[Sb(C₄H₃O₆)(OH)]⁻(aq), distorted trigonal pyramidal, singlet, ligand bound by 1 alcohol O and 1 carboxyl O, protonated at alcohol O; ligand, in any protonation state: L-tartrate by ωB97M-V/SMD//B3LYP-D4 with no outer waters -> HOMO level -9.736 eV, energy of the lowest unoccupied molecular orbital (which may be diffuse) 0.393 eV, ΔG_solv (implicit solvent) -330.9 kJ mol⁻¹, electric dipole moment μ (centre-of-mass origin) 18.30 D
[MoO₂(C₂H₅O₂)(OH)(H₂O)](aq), distorted octahedral, singlet, ligand bound by 1 alcohol O and 1 alcohol OH, protonated at coordinated alcohol O; ligand, in any protonation state: ethylene glycol by ωB97M-V/SMD//B3LYP-D4 with no outer waters -> HOMO level -10.444 eV, energy of the lowest unoccupied molecular orbital (which may be diffuse) 0.220 eV, ΔG_solv (implicit solvent) -143.6 kJ mol⁻¹, molecular dipole moment 14.25 D
[Cu(C₂H₃N₃)(H₂O)₂]+ (solvent: water), T-shaped, singlet, ligand bound by 1 ring N, protonated at ring N; ligand, in any protonation state: 1,2,3-triazole by ωB97M-V/SMD//B3LYP-D4 with no outer waters -> HOMO level -8.990 eV, energy of the lowest unoccupied molecular orbital (which may be diffuse) 0.557 eV, ΔG_solv (implicit solvent) -253.1 kJ mol⁻¹, electric dipole moment μ (centre-of-mass origin) 3.68 D
[Cr(HO₂)₃(H₂O)₃](aq), octahedral, quartet, ligand bound by 3 O, protonated at O ×3; ligand, in any protonation state: peroxide by ωB97M-V/SMD//B3LYP-D4 with no outer waters -> HOMO level -9.459 eV, energy of the lowest unoccupied molecular orbital (which may be diffuse) 0.639 eV, ΔG_solv (implicit solvent) -213.8 kJ mol⁻¹, molecular dipole moment 14.08 D
[Cu(NO₃)(H₂O)₃](aq), tetrahedral, singlet, ligand bound by 1 O; ligand, in any protonation state: nitrate by ωB97M-V/SMD//B3LYP-D4 with no outer waters -> HOMO level -8.415 eV, energy of the lowest unoccupied molecular orbital (which may be diffuse) 0.488 eV, ΔG_solv (implicit solvent) -131.6 kJ mol⁻¹, molecular dipole moment 15.26 D
[ZrBr(OH)₃(H₂O)₂](aq), dist. oct., spin mult. 1 by ωB97M-V/SMD//B3LYP-D4 with no outer waters -> HOMO level -9.685 eV, energy of the lowest unoccupied molecular orbital (which may be diffuse) 0.482 eV, ΔG_solv (implicit solvent) -171.2 kJ mol⁻¹, molecular dipole moment 13.89 D
[Rh(OH)₄(H₂O)₂]⁻(aq), octahedrally coordinated, singlet spin state by ωB97M-V/SMD//B3LYP-D4 with no outer waters -> HOMO level -8.604 eV, energy of the lowest unoccupied molecular orbital (which may be diffuse) 0.727 eV, ΔG_solv (implicit solvent) -383.1 kJ mol⁻¹, electric dipole moment μ (centre-of-mass origin) 5.99 D
aqueous [Mn(NH2OH)(H2O)5]²⁺, octahedral, sextet, ligand bound by 1 O on N, protonated at amine N; ligand, in any protonation state: hydroxylamine by ωB97M-V/SMD//B3LYP-D4 with no outer waters -> HOMO level -9.244 eV, energy of the lowest unoccupied molecular orbital (which may be diffuse) 0.340 eV, ΔG_solv (implicit solvent) -871.0 kJ mol⁻¹, electric dipole moment μ (centre-of-mass origin) 8.75 D
C₇H₆O₃ in aqueous solution, singlet, protonated at carboxyl O and phenolic O; ligand, in any protonation state: salicylate by ωB97M-V/SMD//B3LYP-D4 with no outer waters -> HOMO level -8.823 eV, energy of the lowest unoccupied molecular orbital (which may be diffuse) 0.393 eV, ΔG_solv (implicit solvent) -26.5 kJ mol⁻¹, molecular dipole moment 3.48 D
[Ru(C₂H₃N₃)(OH)(H₂O)₄]2+ in water, octahedral, doublet, ligand bound by 1 ring N, protonated at ring N; ligand, in any protonation state: 1,2,4-triazole by ωB97M-V/SMD//B3LYP-D4 with no outer waters -> HOMO level -9.439 eV, energy of the lowest unoccupied molecular orbital (which may be diffuse) -0.782 eV, ΔG_solv (implicit solvent) -855.5 kJ mol⁻¹, electric dipole moment μ (centre-of-mass origin) 4.84 D
[Ru(C₅H₈NO₂)(H₂O)₄]2+ in water, octahedral, doublet, ligand bound by 1 amine N and 1 carboxyl O; ligand, in any protonation state: L-prolinate by ωB97M-V/SMD//B3LYP-D4 with no outer waters -> HOMO level -9.936 eV, energy of the lowest unoccupied molecular orbital (which may be diffuse) -1.322 eV, ΔG_solv (implicit solvent) -990.8 kJ mol⁻¹, electric dipole moment μ (centre-of-mass origin) 21.41 D
aqueous [Fe(C2H7O7P2)(H2O)4]²⁺, octahedral, sextet, ligand bound by 2 phosphoryl O, protonated at alcohol O and phosphoryl O ×3; ligand, in any protonation state: 1-hydroxyethane-1,1-diphosphonate by ωB97M-V/SMD//B3LYP-D4 with no outer waters -> HOMO level -10.684 eV, energy of the lowest unoccupied molecular orbital (which may be diffuse) -2.097 eV, ΔG_solv (implicit solvent) -905.0 kJ mol⁻¹, electric dipole moment μ (centre-of-mass origin) 18.16 D
aqueous [In(C3H2O4)(OH)(H2O)3], octahedral, singlet, ligand bound by 2 carboxyl O; ligand, in any protonation state: malonate by ωB97M-V/SMD//B3LYP-D4 with no outer waters -> HOMO level -9.970 eV, energy of the lowest unoccupied molecular orbital (which may be diffuse) 0.219 eV, ΔG_solv (implicit solvent) -296.5 kJ mol⁻¹, molecular dipole moment 21.45 D
[Ca(H₂O)₉]2+ in water, tricapped trigonal prismatic, singlet by ωB97M-V/SMD//B3LYP-D4 with no outer waters -> HOMO level -11.918 eV, energy of the lowest unoccupied molecular orbital (which may be diffuse) 0.294 eV, ΔG_solv (implicit solvent) -825.2 kJ mol⁻¹, electric dipole moment μ (centre-of-mass origin) 3.21 D
[Ca(NO₃)(H₂O)₆]+ (solvent: water), distorted dodecahedral, singlet, ligand bound by 2 O; ligand, in any protonation state: nitrate by ωB97M-V/SMD//B3LYP-D4 with no outer waters -> HOMO level -10.458 eV, energy of the lowest unoccupied molecular orbital (which may be diffuse) 0.400 eV, ΔG_solv (implicit solvent) -383.0 kJ mol⁻¹, electric dipole moment μ (centre-of-mass origin) 15.87 D
aqueous [GeF4(OH)(H2O)]⁻, octahedral, singlet by ωB97M-V/SMD//B3LYP-D4 with no outer waters -> HOMO level -11.133 eV, energy of the lowest unoccupied molecular orbital (which may be diffuse) 0.711 eV, ΔG_solv (implicit solvent) -308.0 kJ mol⁻¹, electric dipole moment μ (centre-of-mass origin) 7.96 D
aqueous [Zn(CH4N2O)(H2O)5]²⁺, octahedral, singlet, ligand bound by 1 carbonyl O; ligand, in any protonation state: urea by ωB97M-V/SMD//B3LYP-D4 with no outer waters -> HOMO level -10.396 eV, energy of the lowest unoccupied molecular orbital (which may be diffuse) 0.345 eV, ΔG_solv (implicit solvent) -841.6 kJ mol⁻¹, electric dipole moment μ (centre-of-mass origin) 6.50 D
[WO₂(H₂PO₄)(OH)(H₂O)₂](aq), distorted octahedral, singlet, ligand bound by 1 phosphoryl O, protonated at phosphoryl O ×2; ligand, in any protonation state: phosphate by ωB97M-V/SMD//B3LYP-D4 with no outer waters -> HOMO level -10.955 eV, energy of the lowest unoccupied molecular orbital (which may be diffuse) 0.556 eV, ΔG_solv (implicit solvent) -237.2 kJ mol⁻¹, molecular dipole moment 19.78 D
[Ce(C₆H₅O₂)(H₂O)₇]2+ in water, capped square antiprismatic, doublet, ligand bound by 1 phenolic O and 1 phenolic OH, protonated at coordinated phenolic O; ligand, in any protonation state: catecholate by ωB97M-V/SMD//B3LYP-D4 with no outer waters -> HOMO level -7.878 eV, energy of the lowest unoccupied molecular orbital (which may be diffuse) 0.258 eV, ΔG_solv (implicit solvent) -930.2 kJ mol⁻¹, electric dipole moment μ (centre-of-mass origin) 18.09 D
[NbO(C₆H₅O₂)(OH)₂(H₂O)](aq), distorted octahedral, singlet, ligand bound by 1 phenolic O and 1 phenolic OH, protonated at coordinated phenolic O; ligand, in any protonation state: catecholate by ωB97M-V/SMD//B3LYP-D4 with no outer waters -> HOMO level -8.318 eV, energy of the lowest unoccupied molecular orbital (which may be diffuse) 0.670 eV, ΔG_solv (implicit solvent) -165.6 kJ mol⁻¹, molecular dipole moment 15.00 D
aqueous [Sr(NH3)(OH)(H2O)5]⁺, pentagonal bipyramidal, singlet by ωB97M-V/SMD//B3LYP-D4 with no outer waters -> HOMO level -9.743 eV, energy of the lowest unoccupied molecular orbital (which may be diffuse) 0.333 eV, ΔG_solv (implicit solvent) -401.2 kJ mol⁻¹, electric dipole moment μ (centre-of-mass origin) 13.35 D
[Cu(C₃H₆NO₂)(H₂O)₄]+ (solvent: water), octahedral, doublet, ligand bound by 1 amine N and 1 carboxyl O; ligand, in any protonation state: β-alaninate by ωB97M-V/SMD//B3LYP-D4 with no outer waters -> HOMO level -9.976 eV, energy of the lowest unoccupied molecular orbital (which may be diffuse) -0.423 eV, ΔG_solv (implicit solvent) -386.4 kJ mol⁻¹, electric dipole moment μ (centre-of-mass origin) 15.29 D
[Y(C₅H₇O₂)(H₂O)₆]2+ in water, dodecahedral, singlet, ligand bound by 2 carbonyl O; ligand, in any protonation state: acetylacetonate by ωB97M-V/SMD//B3LYP-D4 with no outer waters -> HOMO level -8.902 eV, energy of the lowest unoccupied molecular orbital (which may be diffuse) 0.358 eV, ΔG_solv (implicit solvent) -825.0 kJ mol⁻¹, electric dipole moment μ (centre-of-mass origin) 10.38 D
[Au(S₂O₃)(H₂O)]⁻(aq), linear, singlet, ligand bound by 1 S; ligand, in any protonation state: thiosulfate by ωB97M-V/SMD//B3LYP-D4 with no outer waters -> HOMO level -8.523 eV, energy of the lowest unoccupied molecular orbital (which may be diffuse) 0.565 eV, ΔG_solv (implicit solvent) -377.2 kJ mol⁻¹, electric dipole moment μ (centre-of-mass origin) 24.05 D